crystal & symmetry & case & method & surface energy γ [J/m²] \\
\hline
ZrTi2Ga5 & I4/mmm & (100) surface & r²SCAN & 1.57 \\